First-principles data

Within r2SCAN meta-GGA, the (1 0 1) face of LuCo2Ge2 [I4/mmm] (top layer Lu, then Co and, on the other side, top layer Co, then Ge) is found to have a mean surface energy of 1.88 J/m² and a mean tensile surface stress averaged over directions of 0.8 N/m. Within r²SCAN+rVV10 with HSE06 band edges, Mg on Cu's site in KCuS [Pnma] is found to have a zero phonon line (hole capture at charge 0) of 1.89 eV, a relaxation energy (hole capture at charge 0) of 0.59 eV, a mean phonon energy (hole capture at charge 0) of 26 meV, a lower bound on the Huang Rhys factor (hole capture at charge 0) of 23.0, a classical barrier to nonradiative capture (hole capture at charge 0) of 0.72 eV and an emission peak if radiative (hole capture at charge 0) of 1.30 eV. Substitutional chlorine on the sulfur site in orthorhombic silicon disulfide [Ibam] was studied in r²SCAN+rVV10 with HSE06 band edges, where its transition level above valence band (+1/0) equals 2.00 eV, its transition level below conduction band (+1/0) equals 1.84 eV, its transition level above valence band (0/-1) equals 2.89 eV and its transition level below conduction band (0/-1) equals 0.95 eV. Within r²SCAN with HSE06 band edges, substitutional silicon on the gallium site in langasite-type La3Ga5SnO14 (site 2d at 1/3 2/3 0.47, in the growth that favours it most) (remark: By its imaginary polar vibration the perfect crystal would distort at 0 K, and these numbers are for the undistorted form) is found to have a formation energy with Fermi level at valence band top (charge +1) of -3.58 eV, a formation energy with Fermi level at valence band top (charge 0) of 1.59 eV and a formation energy with Fermi level at valence band top (charge -1) of 7.54 eV. Experimentally, In (I4/mmm) has a work function of 4.2 eV (clean surface in vacuum). Within r2SCAN meta-GGA, the (1 1 1) face of fcc indium (top layer In, then In) is found to have a work function of 3.91 eV. Within r2SCAN meta-GGA, the (0 1 0) face of Ba2WO3F4 [Cc] (top layer BaO, then F) is found to have a filled surface states above valence top of 0.36 eV and a tensile surface stress averaged over directions of 0.4 N/m. Tungsten vacancy hopping in TiW7 [Im-3m] (path: the easiest) was studied in r²SCAN on a learned potential's paths, where its migration barrier equals 2.23 eV. The (11-20) surface of MgHgSeS [R3m] (ending in MgHgSeS over MgHgSeS, from the bulk band edges) was studied in r²SCAN+rVV10, where its ionization potential equals 5.47 eV. Within r²SCAN+U, the (1 1 0) face of MgNiO2 [P4/mmm] (top layer MgNiO2, then MgNiO2, from the bulk band edges) is found to have an electron affinity of 1.59 eV. Al on La's site in Ruddlesden-Popper SrLa2Al2O7 [I4/mmm] was studied in HSE06 hybrid DFT, where its transition level above valence band (+1/0) equals 0.68 eV and its transition level below conduction band (+1/0) equals 3.69 eV. The interchange of one Ga atom and one Ti atom in Ti3GaC2 MAX phase (charge: 0) was studied in r2SCAN meta-GGA, where its energy to exchange two nearby atoms equals 4.72 eV. Substitutional carbon on the sulfur site in sphalerite (zinc sulphide) was studied in HSE06 hybrid DFT, where its emission width at 300 K (hole capture at charge -2) equals 0.40 eV. A defect pair of a native silicon interstitial and a substitutional arsenic dopant in diamond cubic silicon was studied in HSE06 hybrid DFT (remark: As_Si–Si_i(0) has rearranged away from the named sites), where its net spin moment (charge 0) equals 1 μB. Substitutional arsenic on the selenium site in K4GeSe4 [P-43n] (site 24i at 0.1 0.35 0.61) was studied in r²SCAN+rVV10 with HSE06 band edges, where its unpaired electrons (charge +2) equals 1, its unpaired electrons (charge +1) equals 0.00, its unpaired electrons (charge 0) equals 1 and its unpaired electrons (charge -1) equals 0.00. The (1 0 1) face of Zr4NbC5 [I4/mmm] (top layer half a layer of Zr, then C, Zr, C, Zr, C and Zr) was studied in r2SCAN meta-GGA, where its work function equals 3.14 eV. The (1 1 0) face of L21 Rh2CuSn (top layer Rh2CuSn, then Rh2CuSn) was studied in r2SCAN meta-GGA, where its tensile surface stress averaged over directions equals 3.0 N/m. B on C's site next to O on C's site in C [Fd-3m] was studied in HSE06 hybrid DFT, where its binding energy (positive if they attract) (Fermi level at the valence band's top) equals 3.79 eV, its binding energy (positive if they attract) (Fermi level at mid-gap) equals 2.26 eV, its binding energy (positive if they attract) (Fermi level at the conduction band's bottom) equals 0.42 eV and its binding energy (positive if they attract) (between neutral defects) equals 4.91 eV. Substitutional silicon on the aluminum site in zinc-blende aluminium phosphide [F-43m] was studied in r²SCAN with HSE06 band edges (remark: further charges may be stable), where its unpaired electrons (charge +1) equals 0.00 and its unpaired electrons (charge 0) equals 1. Substitutional aluminum on the germanium site in MgGeSb2 [I-42d] (in the growth that favours it most) was studied in r²SCAN+rVV10 with HSE06 band edges, where its formation energy with Fermi level in mid gap equals -0.08 eV. Within r2SCAN meta-GGA, a neutral missing platinum atom in ZnPt3O6 [Cmmm] (site 2b at 0.5 0 0, Pt-rich) is found to have a formation energy of 1.04 eV. Within r2SCAN meta-GGA, infinite-layer SrCuO2 [P4/mmm] is found to have a volume of 13.2 Å³ per atom. Within r2SCAN meta-GGA, a random alloy of In1.25Sc0.75O3 [Ia-3] is found to have a volume of 12.7 Å³ per atom. The (1 0 -1) face of RbVO2(SeO4)·3H2O [P2_1] (top layer half a layer of Rb2O2, then H, from the bulk band edges) was studied in HSE06 hybrid DFT, where its electron affinity equals 3.33 eV. Within HSE06 hybrid DFT, aluminum in an interstitial position in bixbyite dysprosia (remark: 4f levels left out) is found to have a transition level above valence band (0/-1) of 5.03 eV and a transition level below conduction band (0/-1) of 0.46 eV.